Computed values

Calculations on the (110) surface of chalcopyrite AgGaS2 (space group I-42d) (10.2 Å film) with r²SCAN+D4 yield an electron affinity of 4.07 eV.
Calculations on a neutral Al-site vacancy (4-fold site) in BaAl4 (space group I4/mmm) (+1.5% biaxial strain in the (001) plane, 25-atom supercell) with revPBE+D3(BJ) yield a mean density of states in a window of roughly ±0.4 eV centred on E_F of 0.323 states/eV per atom.